First-principles data

a 3-layer stack of α-In2Se3-type In2S3 (fourfold side up) in AcBbA BaCcB CbAaC stacking (sites lettered from the bottom, anions in capitals) was studied in optB86b-vdW (remark: not checked against measurements; rough, as the gap is nearly or fully closed; this method probably binds layers somewhat too strongly), where its binding energy per interface between layers equals 20.45 meV/Å².

Within ωB97M-V/SMD//B3LYP-D4, the aqueous reaction C6H16Si4 (SMILES C1[SiH]2C[SiH]3C[SiH]1C[SiH](C2)C3) + HF → C6H17FSi4 (SMILES C[SiH]1C[SiH]2C[SiH](F)C[SiH](C1)C2) (undissociated molecules at 1 mol/L in pure water, no explicit solvent) (remark: checked against only a few measurements; the continuum hydrates HF too weakly) is found to have a free energy of reaction ΔG<sub>r</sub> (T = 25 °C) of -97.1 kJ mol⁻¹ and a ΔE<sub>elec</sub> of reaction of -130.8 kJ mol⁻¹.

Within r2SCAN+rVV10, the etch step (*Si)2(*SiBr)SiBr + HF(g) → (*Si)2SiBrF + *SiHBr (HF breaking the Si-Si dimer bond) on Br-terminated Si(100)-(2×1) (one Br per dimer atom) (1.18 nm² cell) (remark: its k-points omit Γ, so the gap may be too wide) is found to have a calculated E<sub>gap</sub> (thin slab, incl. surface states, before reaction) of 1.48 eV, a calculated thin-slab band gap including surface states at the transition state of 1.52 eV and a calculated post-reaction thin-slab bandgap (products adsorbed, surface states included) of 1.51 eV.

Within DD-RSH-CAM, Sr at the Al position (Sr<sub>Al</sub>) in ordered Ga<sub>0.5</sub>Al<sub>0.5</sub>Sb (P-4m2, no. 115) (an ordered alloy) (remark: a further charge may be stable; this method missed its lab check) is found to have a highest stable charge state of 0.00 e and a q<sub>min</sub> (lowest stable charge state) of -1 e.

Within ωB97X-D3(BJ), the protonolysis reaction GaH<sub>2</sub>F(g) + H<sub>2</sub>(g) → GaH<sub>3</sub>(g) + HF(g) is found to have a length of the new gallium–hydrogen bond in the first reaction product of 1.57 Å, a Mayer bond order (MBO) of the newly formed Ga–H bond in the first product of 0.96, a charge on Ga in the first product from Hirshfeld population analysis of 0.40 e, a H-F bond length in the second product (bond formed by the reaction) of 0.93 Å and a Mayer bond index for the H-F bond formed in the second product of 0.97.

the reaction AlH2(Me-amd)* → AlH2* + Me-amd* on Al/Cu-terminated η2-CuAl(001) (axes b < c < a) (Me-amd: N,N'-dimethylacetamidinate) was studied in harmonic transition-state theory on rev-vdW-DF2 (remark: this method missed its lab check on barriers), where its log10 of the forward rate constant in s⁻¹ at 200 °C equals 9.7, its log10 of the forward rate constant in s⁻¹ at 300 °C equals 10.5, its log10 of the forward rate constant in s⁻¹ at 400 °C equals 11.1, its log10 of the reverse rate constant in s⁻¹ at 300 °C, per site at unit coverages equals 8.3 and its log10 of the reactive uptake coefficient per gas-surface collision at T = 300 °C equals 0.0.

Within HISS, the Ba–Ta complex (Ba<sub>Hf</sub>–Ta<sub>Hf</sub>) in monoclinic HfO<sub>2</sub> (net spin 1 μB at charge 0 and 0 μB at charge -1, in a metastable form at charge -1) (remark: one charge is never the lowest (negative U); the host also self-traps holes; such values missed their lab check) is found to have a photon energy of vertical emission on hole capture at charge -1, if radiative of 0.46 eV and a vertical optical transition energy for hole ionization at q = 0 of 3.65 eV.

Within PBEsol (partly with r2SCAN force constants) + T-matrix and Boltzmann transport, Au on Ga's site in beta-Ga2O3 (C2/m) (octahedral Ga site, neutral, 1e20 defects/cm³) (remark: the same calculation in r2SCAN missed its lab check) is found to have a mean phonon scattering rate at 1.5 THz due solely to defect-induced IFC changes of 1.3 ns⁻¹, a mean phonon scattering rate at 2 THz due solely to defect-induced IFC changes of 5.1 ns⁻¹, a mean phonon scattering rate at 3 THz due solely to defect-induced IFC changes of 30 ns⁻¹, a mean phonon scattering rate at 4 THz due solely to defect-induced IFC changes of 51 ns⁻¹ and a mean phonon scattering rate at 6 THz due solely to defect-induced IFC changes of 65 ns⁻¹.

Within r2SCAN ΔSCF on r2SCAN+rVV10 geometries, a Ti atom (in Cl3Ti; bonded to 3 Cl, and to 2 Ge and 2 Si of the surface) of reacted TiCl4 (split into Cl3Ti (on Ge and Si) and Cl (on Si)) on clean p(2×2)-reconstructed Si<sub>0.5</sub>Ge<sub>0.5</sub>(100) surface with asymmetric dimers (coverage 0.82 per nm²) (remark: not checked against measurements; one random arrangement of the alloy; other products may be lower; less sure, as electrons probably drifted into a level that the hole pulls down; less sure for a transition metal in a compound) is found to have a ΔBE(Ti 2p3/2) vs. gas-phase TiCl<sub>4</sub> (reference Ti bonded to 4 Cl) of -4.31 eV and a screening term in ΔE<sub>B</sub>(Ti 2p3/2) relative to Ti bound to 4 Cl in TiCl<sub>4</sub>(g) of -3.50 eV.

Within HSE06 on r2SCAN+rVV10 geometries, a bilayer of GaSe-type Ga2SSe (Se-Ga-Ga-S from the bottom) on GaS in AbbA CaaC stacking (sites lettered from the bottom, anions in capitals, strained to a common lattice) (remark: not checked against measurements) is found to have a VBM relative to the vacuum level above (at 0.17 of the way from Γ to K) of -6.506 eV, a VBM weight on layer 1 from the bottom of 38 %, a VBM weight on layer 2 from the bottom of 62 %, a CBM energy at the M point referenced to the top-surface vacuum level of -3.839 eV, a projected weight of the lowest-energy conduction band state on layer 1 from the bottom of 88 % and a projected weight of the lowest-energy conduction band state on layer 2 from the bottom of 12 %.

a ZrSSe/PtSe<sub>2</sub> van der Waals bilayer sliding from AbC AcB to AbC BaC stacking, upper ZrSSe layer with Se facing PtSe<sub>2</sub>, S facing vacuum and Zr in between (sites lettered from the bottom, anions in capitals, strained to a common lattice) was studied in LDA (remark: not checked against measurements; rough, as the gap is nearly or fully closed; the LDA lacks long-range dispersion), where its binding energy between the layers in the AbC BaC stacking equals 14.67 meV/Å².

One NO molecule in reduced-density amorphous SiO<sub>2</sub> (at one cell's lowest site, centred 3.03 Å from the nearest atom of the undisturbed glass, closest contact N to O 2.90 Å) was studied in r2SCAN+rVV10 (remark: not checked against measurements; the glass is a bond-switching model; the search can miss sites where the gas takes an electron or reacts), where its ΔE<sub>sol</sub> (free gas → dissolved state, negative if exothermic) equals -0.32 eV and its ZPE term in the dissolution energy equals 0.03 eV.

Within PBEsol ΔSCF on r2SCAN+rVV10 geometries, a C atom (in C4H10N; bonded to 3 H and C; C-C 1.51 Å) of reacted Hf(NEt2)4 (split into C12H30HfN3 (on O) and C4H10N (on Mo)) on O-covered Mo(110) (0.50 ML, threefold sites, 2×1) (coverage 0.55 per nm²) (remark: its lab check passed, but had no case like this; other products may be lower) is found to have a binding energy of the C 1s photoemission line (zero at the Fermi level, calibrated using one measured line) of 284.45 eV.

Within DLPNO-CCSD(T)/CBS//B3LYP-D4 plus ωB97M-V/SMD solvation, the hydrolysis of the Si–Cl bond in Si(SiH<sub>3</sub>)<sub>3</sub>–Cl (a cluster model of halogen-etched silicon) in aqueous solution (1 further explicit water, in pure water, direct path with no adduct) (remark: this method missed its lab check; the change with temperature is unreliable; rough, as its top isn't a saddle; a lower path may exist) is found to have a log10 of the pseudo-first-order Eyring rate constant per bond in s⁻¹ at 80 °C in pure water of -2.8 and a log10 of the pseudo-first-order Eyring rate constant per bond in s⁻¹ at 160 °C in pure water of -1.2.

Within HSE06, B on C's site next to a vacancy of Si in 4H-SiC (P63mc) (on the hexagonal site of Si and the quasi-cubic site of C, net spin 2 μB at charge -1 and 1 μB at charge -2) (remark: the same atoms are lower as another defect; such values missed their lab check) is found to have a PL FWHM (0 K, hole capture, initial charge -2) of 0.37 eV.

An O atom (in Cl2MoO2; bonded to Mo, and to Ga of the surface) of reacted MoO2Cl2 (turned into Cl2FMoO2 (with F from the slab, on F and Ga)) on GaN(10-10), with one F on each top Ga and one H on each top N (coverage 1.01 per nm²) was studied in HSE06 ΔSCF on r2SCAN+rVV10 geometries (remark: not checked against measurements; other products may be lower), where its O 1s binding energy minus that of O bonded to Mo in gaseous MoO<sub>2</sub>Cl<sub>2</sub> equals -1.37 eV.

CaAg<sub>2</sub> (Imma, no. 74) ((101) top surface, current along [11-1], single crystal with fully diffuse surfaces) was studied in r2SCAN + a Boltzmann size-effect model (remark: not checked against measurements; its bulk resistivity comes from a calculation that missed its lab check), where its ρ(295 K) of a square wire, w = h = 5 nm equals 43.2 μΩ·cm, its ρ(295 K) of a square wire, w = h = 10 nm equals 25.7 μΩ·cm and its ρ(295 K) of a square wire, w = h = 20 nm equals 16.9 μΩ·cm.

A Ga atom (with a share of the trapped electrons; neighbours O at 1.85, 1.97 and 2.01 Å; nearest metal Ga at 2.51 Å; 1.44 Å from the defect) at an O vacancy (charge 0; the missing O was bonded to 3 Ga; nearest metals Ga at 1.3 Å, Ga at 1.4 Å, Ga at 3.0 Å, Ga at 3.2 Å and Ga at 3.5 Å) in amorphous gallium zinc oxide with an atomic Ga:Zn ratio of 5:1 was studied in r2SCAN (remark: such values missed their lab check; a learned potential made the glass; includes a lasting rearrangement of the glass), where its ⁷¹Ga quadrupole coupling C_Q (eQV_zz/h) equals 26.7 MHz and its η (EFG) equals 0.81.

Within HSE06 on r2SCAN+rVV10 geometries, La-doped Pbcn HfO<sub>2</sub> (6.25 cat.% La) with compensating O vacancies on 1.56% of O sites (clamped to the polar phase's (111) plane at +1% biaxial strain, in its own lowest orientation, one quasi-random Hf30La2O63 cell) (remark: not checked against measurements) is found to have a shift of the highest occupied level from its position in the polar Pca2_1 film, using anion alignment of -0.13 eV and a CBO with respect to the polar Pca21 film, aligned at the anions of -0.15 eV.

Within HSE06, V_O near the a-SiO<sub>2</sub>/β-Ga<sub>2</sub>O<sub>3</sub>(010) interface (5.3 Å into the β-Ga2O3 from interface 1, at a site bonded to 3 Ga) (remark: one site in one model; this method missed its lab check; includes rebonding) is found to have an offset ΔQ of the potential energy minima in the configuration coordinate diagram, +2/0 of 15.8 amu^½ Å.

Mo at an interstitial site (Mo<sub>i</sub>) in zircon (ZrSiO<sub>4</sub>) was studied in HSE06 (remark: a lower state may be missing; less sure for a partly filled d or f shell; the host's gap may be too narrow; this method missed its lab check), where its (2-/0) charge transition level above the VBM equals 5.52 eV and its (2-/0) charge transition level below the CBM equals 0.93 eV.

Within rev-vdW-DF2, Me-amd adsorbed on Ru(10-15) precovered with 13.3 O per nm² (1.35 nm² cell, Me-amd: N,N'-dimethylacetamidinate) (remark: the layer rearranges into a higher form than its reference, and a lower one may exist; the search may have missed a lower arrangement of the layer) is found to have a closest N(ads)–Ru(surf) contact of 2.06 Å, a longest C-N bond length in the adsorbate of 1.47 Å and a r(C–C) within the adsorbate of 1.51 Å.

Within r2SCAN, CoSi<sub>2</sub> (Fm-3m, no. 225) (fluorite-type structure, in shear on (110) along [001], other stresses relaxed) (remark: past the first instability in r2SCAN) is found to have a Cauchy shear stress τ under 14% shear deformation of 9.45 GPa.

Within r2SCAN+rVV10, a surface O atom (bonded to Zr, and to Zr of the adsorbate; accepting an H bond from O; 0.3 Å above the adsorbate-free surface's top heavy atom) beside the adsorbed product of the step O-Zr(C5H5)(NMe2)2* + O3 → O-Zr(C5H5)(NMe2)(NMeCH2-OOOH)* (earlier: ZrCp(NMe2)3 binds at O-H and loses NMe2 as HNMe2) on hydroxylated (-111) surface of monoclinic ZrO<sub>2</sub> with 4.5 bridging OH groups per nm² (coverage 0.75 per nm²) (remark: the product may have lower forms) is found to have a length of the O–Zr bond of 2.03 Å, an O(surface)-Zr(adsorbate) bond distance of 1.93 Å and a H···A distance as acceptor A in O–H···A of 2.10 Å.